Calculated properties

Pb₄SSe₃ in P4/mmm, uniaxial strain ε = -3% along [001]
functional: GFN1-xTB (tight binding)
atomic volume: 24.5 Å^3/atom

4H-zinc monosulfide, starting from the P63mc structure
functional: MACE-MPA-0 (machine-learned potential)
bulk modulus B0: 70 GPa
experimental value: ZnS (zincblende, F-43m): bulk modulus 76 GPa

ScInN2 in C2/m, +1.6% uniaxial strain along [001], other dimensions held
functional: PBE
calculated energy gap: 1.00 eV

PtBi2 in P31m, -1.5% biaxial strain in the (0001) plane
functional: PET-OMat-S (machine-learned potential)
energy relative to the unstrained structure: 3.264 meV per atom
avg. in-plane stress (+ = tension): -1.288 GPa

YGa₂N₃ in Immm
functional: r2SCAN
lowest q = 0 optical phonon frequency ν_opt (minus sign if imaginary): -272.0 1/cm
average ε∞: 8.474

CsCl-type ZrCu, +1% biaxial strain parallel to (111)
functional: PBEsol
Fermi-surface average of vF: 2.933 10⁵ m/s
energy relative to the unstrained structure: 1.931 meV per atom
avg. in-plane stress (+ = tension): 1.956 GPa

Ru₇Nb₂Ta₅ in P4/mmm
functional: MACE-MPA-0 (machine-learned potential)
atomic volume: 16.2 Å^3/atom

Sn₂Ge₅Si in Pm, uniaxial strain ε = +3% along [100]
functional: GFN1-xTB (tight binding)
atomic volume: 25.7 Å^3/atom

Zn₃MgO₄ in P3m1
functional: PBEsol
remark: doubtful: the differences between the cells may be largely numerical noise or rounding
hole effective mass (harmonic mean over directions): 0.719 m0

YNaGe₂O₆ in P4/mmm
functional: revPBE
hole effective mass (harmonic mean over directions): 1.820 m0

elemental sulfur (S) in Pm3̄m
functional: LDA
remark: doubtful
vL (polycrystal): 6.249 km/s
polycrystalline shear wave velocity: 2.435 km/s
Debye temperature (elastic): 324.5 K
experimental value: S (α, orthorhombic, Fddd): Debye temperature 527 K (298 K)

GaInN₂ in P3m1, +3% biaxial strain parallel to (112̄0)
functional: PET-OMAD-S (machine-learned potential)
atomic volume: 14.0 Å^3/atom